* CsCl-type CoFe: GGA-PBE electronic DOS in a window of about ±0.2 eV centered on the Fermi energy 0.654 states/eV per atom, mean Fermi velocity ⟨v_F⟩ 4.155 10⁵ m/s, spin polarization near the Fermi level -55.30 %, maximum spin magnetic moment on a single atom 2.805 μB [lab value: ordered moment = 2.9 μB (for Fe, ordered alloy, neutron diffraction and magnetometer)]
* Mo3Fe3Al2C2 (#115): GGA-PBE elastic constant C13 111.7 GPa, elastic constant C33 414.3 GPa, elastic constant C44 64.43 GPa, maximum spin magnetic moment on a single atom 1.717 μB, Poisson's ratio (Hill) 0.302
* ScInAl2O6 (#146), substitutional Mo impurity at the Sc site (Mo_Sc), 1 in 4: GGA-PBE net magnetic moment of the simulation cell (spin only) 3.001 μB, maximum spin magnetic moment on a single atom 2.423 μB
* NbTa3O8 (#10): r²SCAN electronic DOS in a window of about ±0.4 eV centered on the Fermi energy 0.389 states/eV per atom
* AlB2-type titanium diboride: TPSS electronic DOS in a window of about ±0.4 eV centered on the Fermi energy 0.127 states/eV per atom
* Si2CGe (#160), substitutional P impurity at the C site (P_C), 1 in 7: GGA-PBE electronic DOS in a window of about ±0.4 eV centered on the Fermi energy 0.222 states/eV per atom
* TaW2Mo (C2/c), (001) surface, 9.0 Å film: WC theoretical band gap 0.00 eV
* MgZnO2 (#166), (10-10)-oriented surface, 4.3 Å film: r²SCAN theoretical band gap 1.23 eV [lab value: Mg0.5Zn0.5O (alloy): band gap = 4.5 eV (film, metastable solid solution)]
* MgZrO3 (R3c), (11-20) surface, 8.0 Å film: rigid-ion Morse (force field) specific surface energy 2.21 J/m2
* Mg2Cd2Se3Te (#156), (11-20)-oriented surface, 8.8 Å film: RPBE theoretical band gap 2.15 eV
* RhCo (#166), (11-20)-oriented surface, 5.2 Å film: r²SCAN (remark: doubtful: it includes the strain energy of another functional's geometry) specific surface energy 2.27 J/m2
* boron nitride (#42), free-standing 2D crystal, 1 layer: DFT-LDA EA 1.48 eV [lab value: BN (cubic, F-43m): electron affinity = -0.3 eV]
* caesium oxide (#166), (11-20)-oriented surface, 10.6 Å film: HSE06@PBE ionization potential (IP) 3.20 eV
* Sc4MgZnS8 (#216), neutral S vacancy (V_S) (next to 1 Mg and 3 Sc), 28-atom cell: GGA-PBEsol (remark: doubtful) net magnetic moment of the simulation cell (spin only) 0.111 μB, maximum spin magnetic moment on a single atom 0.008 μB
* 3C-SiC (F-43m), (110) surface, 10.9 Å film, hydrogen-capped: HSE06@PBE EA 2.90 eV
* AgCuAl2 (#44), (1 0 0)-oriented surface, 7.3 Å film: PW91 work function Φ 4.08 eV